{"compound": "a bilayer of WSSe (S-W-Se from the bottom) on WSSe (Se-W-S from the bottom) in AbA BcB stacking", "system": "under a vertical pressure of 2 GPa, sites lettered from the bottom, anions in capitals", "method": "rev-vdW-DF2 with spin-orbit coupling", "remark": "not checked against measurements", "valence-band maximum (VBM) at Γ vs. vacuum above the slab [eV]": -4.626, "VBM weight on layer 1 from the bottom [%]": 46, "VBM weight on layer 2 from the bottom [%]": 54, "CBM energy at 0.55 of the distance from Γ to K, referenced to the top-surface vacuum level [eV]": -3.823, "fraction of the CBM state localized on layer 1 from the bottom [%]": 68, "fraction of the CBM state localized on layer 2 from the bottom [%]": 32}
{"compound": "single osmium atom on the (111) face of aluminum", "method": "transition-state theory on RPBE", "remark": "the same calculation in r2SCAN+rVV10 missed its lab check on barriers; it's partly embedded in the top layer; the prefactor is assumed, and may be tenfold off; only a scale, as the barrier is under 3 kT", "single-path rate of place exchange between adatom and surface atom at 25 °C [s⁻¹]": 3.9e+12, "single-path rate of place exchange between adatom and surface atom at 100 °C [s⁻¹]": 5.4e+12, "single-path rate of place exchange between adatom and surface atom at 250 °C [s⁻¹]": 8.4e+12, "single-path rate of place exchange between adatom and surface atom at 400 °C [s⁻¹]": 1.1e+13}
{"compound": "MoC", "space_group": "P-6m2", "system": "dissolved Fe, rich limits set by the pure elements or spontaneous vacancies, ignoring other compounds", "method": "PBEsol on r²SCAN geometries", "remark": "the same calculation in r2SCAN missed its lab check", "equilibrium Ea for Mo-vacancy-assisted diffusion from the ground-state site, Mo-rich [eV]": 9.37, "activation energy for Mo-vacancy-mediated diffusion at equilibrium under C-rich conditions, referenced to the most stable site [eV]": 8.92}
{"compound": "alpha-quartz germanium dioxide", "space_group": "P3121", "system": "Al–vacancy defect pair (AlGe–VO), charge 0, spin 1/2, about C1 symmetry, nucleus: O with 2 Ge at 1.73 to 1.77 Å, 1.77 Å from the atom with the most spin", "method": "r²SCAN on HSE06 geometries", "remark": "in a test radical the isotropic part was over 25% off the all-electron value", "isotropic hyperfine interaction with the oxygen-17 nucleus [MHz]": -108, "electron–nuclear dipolar coupling constant T for ¹⁷O (A∥ = A_iso + 2T) [MHz]": -12.8}
{"compound": "P on Se's site in free-standing monolayer WSe2 (2H) under 2% biaxial tension", "method": "rev-vdW-DF2", "remark": "a lower bound, as the guest's own compounds aren't counted; not checked against measurements", "formation energy in the neutral charge state in the W-rich limit, with P referenced to black P [eV]": 0.62, "formation energy in the neutral charge state in the Se-rich limit, with P referenced to black P [eV]": 1.34}
{"compound": "a-InZnO (In:Zn = 5:1)", "system": "O atom (bonded to 2 In and 1 Zn at 1.92 to 2.20 Å), melt-quench model no. 3, without defects", "method": "r²SCAN with semicore states", "remark": "such values missed their lab check; a learned potential made the glass", "¹⁷O quadrupole coupling C_Q (eQV_zz/h) [MHz]": 2.91}
{"compound": "wurtzite aluminum nitride", "system": "Sr-on-Al substitution (SrAl), charge 0, spin 1/2, about Cs symmetry, nucleus: N with 3 Al at 1.90 to 1.93 Å and 1 Sr at 2.28 Å, with the most spin", "method": "hybrid DFT (HSE06)", "a_iso(¹⁴N) [MHz]": 25.4, "axial part b of the ¹⁴N hyperfine interaction (A∥ = a_iso + 2b) [MHz]": 36.2, "e²Qq/h (¹⁴N) [MHz]": 4.89, "nuclear quadrupole coupling asymmetry η": 0.03, "atomic spin population (Voronoi partitioning) [electrons]": 0.754, "s-orbital spin population in the atom's PAW sphere [electrons]": 0.019}
{"compound": "interstitial F in amorphous In-Ga-Zn oxide (In:Ga:Zn = 3:2:1)", "system": "at a site where it rests at charge -1 as a fluoride ion, with F bonded to In at 2.16 Å, In at 2.26 Å, Fermi level at the conduction band minimum, against ½F2", "method": "HISS", "remark": "a learned potential made the glass; not checked against measurements; one site in one model", "E^f (q = -1) [eV]": -3.98}
{"compound": "diamond-cubic germanium", "system": "Zn interstitial defect (Zn_{i}), at the measured lattice, charge +1, spin 1/2, about Td symmetry, nucleus: Ge with 4 Ge at 2.44 to 2.45 Å, 4.71 Å from the atom with the most spin, mean of 12 alike", "method": "r²SCAN on HSE06 geometries", "remark": "probably depends on the cell's size", "atomic spin population (Voronoi partitioning) [electrons]": 0.009}
{"compound": "(10-14) surface of MnCl2", "system": "reaction Mn* + 2 Cl* + CH3OH(g) → Mn vacancy + MnCl(OCH3)(g) + HCl(g) at a top Mn atom (originally bonded to 5 Cl), cell area 1.58 nm²", "method": "ωB97M-V//r²SCAN+rVV10", "remark": "r2SCAN+rVV10 missed its lab check on which materials etch", "overall reaction energy, normalized per atom removed [eV]": 3.99}
{"compound": "bilayer of PtSSe (Se-Pt-S from the bottom) on H-MoTe2 with its upper layer shifted 1/6 of the cell's long diagonal from AbA AbC stacking", "system": "sites lettered from the bottom, anions in capitals, strained to a common lattice, AbA BcA is at 1/3", "method": "r²SCAN+rVV10", "remark": "not checked against measurements", "stacking energy referenced to AbA BcA [meV per unit cell]": 55.60, "spacing of the atomic planes bounding the van der Waals gap [Å]": 3.765, "potential step (top vacuum minus bottom vacuum) [mV]": -818.8}
{"compound": "HfO2", "space_group": "Pca21", "system": "Sc on Hf's site, net spin 2 μB at charge +1 and 1 μB at charge 0", "method": "HSE06 + one-dimensional multiphonon theory", "remark": "the same atoms are lower as another defect; from an extrapolated curve; such values missed their lab check badly, and real capture can be far faster", "direct non-radiative multiphonon capture cross-section for holes at room temperature, defect initially in charge state 0 [cm²]": 2.8e-15, "direct non-radiative multiphonon capture cross-section for holes at 150 K, defect initially in charge state 0 [cm²]": 1.6e-15, "direct non-radiative multiphonon capture cross-section for holes at 450 K, defect initially in charge state 0 [cm²]": 3.8e-15, "hole trapping coefficient at room temperature via direct multiphonon emission, trap charge state 0 prior to capture [cm³/s]": 1.8e-08, "Ea(σp) near 300 K, q = 0 before capture [eV]": 0.02}
{"compound": "formation of Y(N(CH3)2)Cl2 and SiH3Cl from YCl3 and SiH3N(CH3)2 by gas-phase ligand exchange", "method": "PW6B95-D3(BJ)//ωB97X-D3(BJ)", "remark": "not checked against measurements", "ΔrH(298 K) [kJ/mol]": 64.1}
{"compound": "Mg3CdTe4", "space_group": "P-43m", "system": "Sc on Cd's site, an ordered alloy", "method": "hybrid DFT (HSE06)", "remark": "this method missed its lab check on levels", "photoluminescence linewidth at room temperature for recombination of a valence-band hole with the defect in charge state 0 [eV]": 0.31}
{"compound": "SiC (silicon carbide)", "space_group": "P63mc", "system": "cleavage along the (10-10) plane, wurtzite-type crystal structure", "method": "DFT (r2SCAN)", "remark": "this method missed its lab check; leaves out plastic flow and lattice trapping", "Griffith fracture toughness K_Ic (min. over crack front orientations) [MPa m^0.5]": 1.58, "maximum Griffith mode-I fracture toughness over crack-front directions [MPa m^0.5]": 1.64}
{"compound": "interstitial O in amorphous In-Ga oxide (In:Ga = 3:1)", "system": "at a site where it rests at charge 0 as a peroxide ion, with O bonded to Ga at 2.07 Å, In at 2.25 Å, In at 2.61 Å, and O bonded to In at 2.05 Å, In at 2.19 Å", "method": "DFT (r2SCAN)", "remark": "a learned potential made the glass; not checked against measurements, and a related check on crystals missed; the RPA puts such levels lower in energy; one site in one model; includes a lasting rearrangement of the glass", "transition level (2-/0) below Ec [eV]": 0.52}